DFT results

According to r²SCAN, YNbAl [P4/nmm, #129] (remark: elastically unstable) has a density of 5.08 g/cc.

At the r²SCAN level, MnAu4Zn5 [P4/mmm, #123] shows a density of 12.6 g/cc.

According to r²SCAN, Li2Pd [P6/mmm, #191] has a density of 4.82 g/cc.

At the r²SCAN level, PdCuGa6 [C2/m, #12] shows a density of 7.25 g/cc.

According to r²SCAN, Mo3B2 [Immm, #71] (remark: elastically unstable) has a density of 8.88 g/cc. In the lab, Mo3B2 (tetragonal, P4/mbm) shows a density of 9.07 g/cm³ (theoretical density).

At the r²SCAN level, La2ScAu3Ge4 [P-4m2] shows a density of 9.26 g/cc.

According to r²SCAN+rVV10, LaNiBi2 [P4/nmm, #129] has a density of 9.88 g/cc.

According to r²SCAN+rVV10, BaAg2SiSe2S2 [Fmm2, #42] has a density of 5.19 g/cc.

According to r²SCAN, BaCu2RhF8 [C2/m, #12] (remark: elastically unstable) has a density of 4.99 g/cc.

According to r²SCAN, Mn3Te2Se2 [C2/m] (remark: elastically unstable) has a density of 5.88 g/cc.

At the r²SCAN level, AuZn2Ga8 [C2/m] shows a density of 7.20 g/cc.

According to r²SCAN+rVV10, InSn4As5 [R3m, #160] has a density of 4.98 g/cc.